DFT results

ZrAuGaSn (Pmmm), Al substituting for Ga, 1 in 8
functional: MACE-MPA-0 (machine-learned potential)
substitution energy: 0.02 eV

monoclinic Ag2HgSnS2Se2 (C2, monoclinic), chlorine on the selenium site, 1 out of 8
functional: HSE06
remark: doubtful: it includes the strain energy of another functional's geometry
substitution energy: 0.23 eV

hcp Co, substitutional beryllium, 1 out of 36
functional: PBEsol
substitution energy: -0.22 eV

cubic MgCu4In (F-43m, cubic), silver on the copper site, 1 out of 16
functional: r2SCAN
substitution energy: 0.41 eV

tetragonal ordered AlP0.5Sb0.5 (I-42d, tetragonal), sulfur on the antimony site, 1 out of 10
functional: HSE06
remark: doubtful: it includes the strain energy of another functional's geometry
substitution energy: -0.03 eV

HfTiN2 (R-3m), Se substituting for N, 1 in 14
functional: OFR2
substitution energy: 4.70 eV

tetragonal CdSiAs2 (P-4m2, tetragonal), indium on the silicon site, 1 out of 8
functional: r2SCAN+D4
substitution energy: -0.64 eV

orthorhombic KNbO3 (Amm2, orthorhombic), selenium on the niobium site, 1 out of 6
functional: SevenNet-0 (machine-learned potential)
substitution energy: 7.37 eV